Computed values

LDA run on Zr4Ni4LiAg in #83 (remark: doubtful: it includes the strain energy of another functional's geometry) finished: energy of mixing from Zr2Ni2Ag and Zr2Ni2Li in the P4/mbm structure = -4.067 meV/atom